Simulation summary

Mo2V2STe7 (P3m1), Al substituting for V (6-fold site), 1 in 6
functional: rVV10
DOS within ~0.4 eV of EF: 0.562 states/eV per atom
spin polarization near the Fermi level: 16.20 %
total magnetic moment per cell: 5.429 Bohr magnetons
max. atomic spin moment ms: 1.154 Bohr magnetons

orthorhombic RuFeSi (ruthenium iron silicide) (Cmcm)
functional: AM05
DOS within ~0.4 eV of EF: 0.917 states/eV per atom
spin polarization near the Fermi level: -20.67 %
max. atomic spin moment ms: 1.829 Bohr magnetons

tetragonal Ni-Ag-Cu-Sn compound Ni₈AgCu₃Sn₄ (P4/mmm), arsenic-on-tin substitution (As_Sn) (next to 4 Ag, 2 Cu and 8 Ni), substituted fraction x = 1/8
functional: HSE
DOS within ~0.4 eV of EF: 0.361 states/eV per atom

Ag4CuAl3 (P2/m)
functional: GGA-PBEsol
DOS within ~0.4 eV of EF: 0.261 states/eV per atom

TiHg2Cd (P4/mmm), neutral Ti-on-Hg antisite, 32-atom cell
functional: r²SCAN
DOS within ~0.4 eV of EF: 0.587 states/eV per atom
spin polarization near the Fermi level: -6.31 %
total magnetic moment per cell: 13.19 Bohr magnetons
max. atomic spin moment ms: 1.357 Bohr magnetons

TaSn3S2Se6 (P3m1), neutral Se-on-Sn antisite (site 3 of 3), 48-atom cell
functional: TM
DOS within ~0.4 eV of EF: 0.210 states/eV per atom

Ta4AlS8 (F-43m), Br substituting for S (3-fold site), 3.12% Br
functional: HSE12s
remark: doubtful: the cells may differ in a second way, such as a distortion that only some of them made, so their differences needn't come from the stated change
DOS within ~0.4 eV of EF: 0.176 states/eV per atom

tetragonal Ir-Au compound IrAu₈ (I4/mmm), copper-on-gold substitution (Cu_Au) (next to 11 Au and 1 Ir), with 4.17% copper
functional: r²SCAN+D3(BJ)-ATM+SOC
DOS within ~0.4 eV of EF: 0.534 states/eV per atom

orthorhombic AlMo₄Si₃Ge₄ (Imm2)
functional: r²SCAN+rVV10
DOS within ~0.4 eV of EF: 0.285 states/eV per atom
excess enthalpy over a mechanical mixture of I4mm MoAlGe and I4mm MoSiGe: -18.05 meV per atom

In2Ga2N3As (R3m), Pb substituting for In (4-fold site), 1 in 8
functional: r²SCAN
DOS within ~0.4 eV of EF: 0.116 states/eV per atom

Sn₂TaS₄Se₂, tellurium-on-sulfur substitution (Te_S) (next to 3 Sn) in a sheet, substituted fraction x = 1/12
functional: GGA-PBEsol
DOS within ~0.4 eV of EF: 0.252 states/eV per atom

Y3Al2 (P4/mbm), neutral Al-on-Y antisite (6-fold site), 30-atom cell
functional: r²SCAN+D3(BJ)-ATM
DOS within ~0.4 eV of EF: 0.972 states/eV per atom

orthorhombic In₂Ga₆As₂Bi₅Sb (Fmm2)
functional: r²SCAN
DOS within ~0.4 eV of EF: 0.094 states/eV per atom
excess enthalpy over a mechanical mixture of Pmm2 InGa₃AsSb₃ and Pmm2 InGa₃AsBi₃: 2.338 meV per atom

TiPt4Pd3Si8 (Pm), neutral Si-on-Pt antisite (site 4 of 4), 32-atom cell
functional: GGA-PBEsol
DOS within ~0.4 eV of EF: 0.396 states/eV per atom

hexagonal Ir-Zn-Ga compound IrZnGa (P6̄2m), neutral missing gallium atom (v_Ga), 27-atom host supercell
functional: GGA-PBEsol
DOS within ~0.4 eV of EF: 0.379 states/eV per atom

Zr5Pb3P (P63/mcm)
functional: MS1
DOS within ~0.4 eV of EF: 0.526 states/eV per atom